Computed values

r2SCAN predicts that monoclinic Ga2CoRh3 (P2/m) has a mean Co-site bond distance (CN = 12) of 2.711 Å.